Simulation summary

formula; symmetry; functional; B0 [GPa]
Y4SeS3Te2; C2; HSE06; 48
intermetallic NbRhAl₂; Cmmm, No. 65; PET-OMat-S (machine-learned potential); 161
RuOsTe2Se2; C2; PET-MAD-S 1.6 (machine-learned potential); 113
intermetallic MgNi₆Ga₈; R3̄, No. 148; SevenNet-l3i5 (machine-learned potential); 111
intermetallic TaWMo₂; Immm, No. 71; PBEsol; 273
intermetallic WNi₈; I4/mmm, No. 139; MEAM (force field); 233
intermetallic Fe₂Co₂Ni; I4mm, No. 107; PET-OMat-S (machine-learned potential); 152
intermetallic Ta₆Co₇; R3̄m, No. 166; EAM (force field); 170
ordered W₀.₈Mo₀.₂C; P6̄m2, No. 187; PET-OMAD-S (machine-learned potential); 359
Pb2CdSeTe2; C2/m; PET-OMat-S (machine-learned potential); 29
zirconium titanium tungsten silicide (ZrTi₃W₂Si₄); Amm2, No. 38; PBEsol; 189
intermetallic V₅W₃; Cmmm, No. 65; MACE-MPA-0 (machine-learned potential); 253
hafnium zirconium zinc phosphide (Hf₂ZrZnP); Cmc2₁, No. 36; PET-OMAD-S (machine-learned potential); 116
CoAl6Ge2; P-62m; PBEsol; 95
intermetallic AgAu₃In₈; P422, No. 89; HSE06; 66
Fe2Co2PtNi; P-3m1; PBEsol; 230
Sr₂NH; Fd3̄m, No. 227; PBEsol; 47
Cs7NaTe8; Cm; PET-OMat-S+D3(BJ) (machine-learned potential); 13
RuZr₆TeSe; P6̄, No. 174; r²SCAN; 123
intermetallic RhPdBi₄; P4/mmm, No. 123; PET-MAD-S 1.6 (machine-learned potential); 77
Al₂Zn₄AgCuSe₈; Cm, No. 8; PET-OMat-S+D3(BJ) (machine-learned potential); 61
Al₅NAs₃Sb; Cm, No. 8; PET-OMAD-S (machine-learned potential); 73
BaAu3Ge; P4/nmm; r²SCAN; 75
Bi₂AgO₃F; P2₁/m, No. 11; SevenNet-l3i5+D3(BJ) (machine-learned potential); 56